* NiV2Se6 [C2/m], As-on-Se substitution (As(Se)) (site 2 of 3), 1 in 18: rVV10 electronic density of states near the Fermi level (within about 0.4 eV) 0.458 states/eV per atom